Calculated properties

When gaseous RhF5 (name: rhodium pentafluoride) is calculated with G0W0@ωB97X-D3(BJ)//ωB97X-D3(BJ) (remark: not checked against measurements), the vertical ionization energy from occupied level 1 (counted from the HOMO, degenerate levels as one) is 13.1 eV, the vertical ionization energy from occupied level 2 (counted from the HOMO, degenerate levels as one) is 13.6 eV, the vertical ionization energy from occupied level 3 (counted from the HOMO, degenerate levels as one) is 14.0 eV, the vertical ionization energy from occupied level 4 (counted from the HOMO, degenerate levels as one) is 14.3 eV, the vertical ionization energy from occupied level 5 (counted from the HOMO, degenerate levels as one) is 15.2 eV and the vertical ionization energy from occupied level 6 (counted from the HOMO, degenerate levels as one) is 15.5 eV.

When the reaction Ge2H6(g) → Ge2H5* + H* (dissociative adsorption; Ge2H5 goes to the Ge atom and H to the Sn atom) at the two atoms of one dimer (bare Ge and bare Sn) on otherwise H-covered Ge(001)-2×1 (2.56 nm² cell) is calculated with transition-state theory on r2SCAN+rVV10 (remark: this method missed its lab check on barriers), the log10 of the rate in s⁻¹ per unoccupied site for gas-phase reactant at 1 Torr crossing the barrier at 300 °C is -0.8, the log10 of the rate in s⁻¹ per unoccupied site for gas-phase reactant at 1 Torr crossing the barrier at 400 °C is -0.4, the log10 of the rate in s⁻¹ per unoccupied site for gas-phase reactant at 1 Torr crossing the barrier at 500 °C is -0.1, the log10(k/s⁻¹) from the adsorbed state at 300 °C is 5.8, the log10(k/s⁻¹) from the adsorbed state at 400 °C is 6.8 and the log10(k/s⁻¹) from the adsorbed state at 500 °C is 7.6.

When HfO2:(Sr,Nb) in the polar Pca2₁ phase, on 6.25% and 12.5% of cation sites respectively (stress-free, one quasi-random Hf26Nb4Sr2O64 cell) is calculated with r2SCAN+rVV10, the effective coordination number of Nb is 6.2, the mean Nb bond length is 2.036 Å, the effective coordination number of Hf is 6.6, the mean Hf bond length is 2.128 Å, the effective coordination number of Sr is 6.9 and the mean Sr bond length is 2.387 Å.

When the reaction Zn-O + H2O → Zn-OH + H-O of one molecule with one Zn-O bond in non-crystalline ZnSnO3 (at one 2.06 Å bond picked as typical, with the attacked Zn bonded to 4 O, and the leaving O to 3 Zn and 1 Sn at angles of 86°, 109° and 118° to the bond) is calculated with rev-vdW-DF2 on r2SCAN+rVV10 geometries (remark: not checked against measurements; a learned potential made the glass; other bonds change too; the search is unsure in glasses with a metal), the energy of the pre-reaction complex relative to the gas-phase molecule and the bare glass is 0.80 eV.

We ran rev-vdW-DF2 on substitutional Al_Si at the coincidence-site interface of C54-structure TiSi2(001) with a graphene bilayer (one solute atom per 0.59 nm², matched at 1:4 surface cells, rotated by 0.1°, graphene strained by -2.8% and -3.4%, with a the shortest axis and c the longest) (remark: not checked against measurements; an idealized interface, with no sites tried inside the graphene) and found that its lowest segregation energy, referenced to a substitutional site in bulk TiSi2 (negative values favour segregation) is -0.57 eV.

When the reaction O-SiI3* + NH3 → O-SiI2(NH2)* + HI (co-reactant's ligand exchange; following O-H* + SiI4 → O-SiI3* + HI; the grafted Si is bonded to one O of the surface) on SiO2(101) (α-cristobalite, 4.9 single silanols/nm²) (1.63 nm² cell) is calculated with transition-state theory on RPBE//r2SCAN+rVV10 (remark: r2SCAN+rVV10 missed its lab check on barriers), the log10 of the gas-surface reaction rate per available site (s⁻¹) at a reactant partial pressure of 1 Torr and 100 °C is -3.6, the log10 of the gas-surface reaction rate per available site (s⁻¹) at a reactant partial pressure of 1 Torr and 200 °C is -2.2, the log10 of the gas-surface reaction rate per available site (s⁻¹) at a reactant partial pressure of 1 Torr and 300 °C is -1.3 and the log10 of the gas-surface reaction rate per available site (s⁻¹) at a reactant partial pressure of 1 Torr and 400 °C is -0.6.

When interstitially incorporated Be in amorphous Ni50Zr50 (relaxed from the largest voids, mean over sites) is calculated with RPBE on r2SCAN geometries (remark: not checked against measurements; a learned potential made the glass), the formation energy in the Be-rich limit (bulk Be reference) is -0.11 eV.

When an interstitial Ta atom in 4H-SiC in P63mc (4H polytype, charge +2, spin 1/2, about Cs symmetry, nucleus: C with 4 Si at 1.77 to 1.90 Å, 4.09 Å from the atom with the most spin, mean of 2 alike) is calculated with HSE06, the ¹³C hyperfine tensor eigenvalue with the smallest absolute value is 9.36 MHz, the principal ¹³C hyperfine coupling constant of intermediate magnitude is 9.39 MHz, the A(¹³C) principal value (largest in magnitude) is 13.5 MHz and the core-polarization contribution to the ¹³C isotropic hyperfine coupling constant is -1.05 MHz.